Simulation summary

Formula & Symmetry & Case & Method & Δz above the unrelaxed top layer of the terrace [Å] & Minimum Au-Cu distance [Å] \\
\hline
Cu & Fm3̄m & gold impurity atom on the (100) facet, substitutional Au on a mid-terrace top-layer Cu site of unreconstructed vicinal (9 1̄ 1), 11.4 Å wide terraces, one Au every 7.6 Å along the [011] step direction & PBEsol & 0.18 & 2.58 \\